Calculated properties

DFT-PBEsol run on orthorhombic ZrTiO₄ (space group Pmn2₁), (100) face, 5.8 Å slab finished: CBM depth below vacuum = 3.44 eV
DFT-PBE run on orthorhombic CrVO₄, (110) face, 9.2 Å slab (remark: doubtful: it includes the strain energy of another functional's geometry) finished: surface energy per unit area = 1.42 J m⁻²
DFT-r2SCAN run on wurtzite AlP (space group P6₃mc) finished: lattice parameter a = 3.866 Å, c lattice constant = 6.353 Å, crystallographic density Dx = 2.340 g/cm^3, average nearest-neighbour interatomic distance = 2.370 Å, smallest interatomic separation = 2.370 Å; vs experiment: AlP (cubic, F-43m): density 2.4 g/cm³ (300 K)
WC run on monoclinic Sc₄AlN₅ (space group C2/m), (110) face, 8.8 Å slab finished: VBM depth below vacuum = 3.24 eV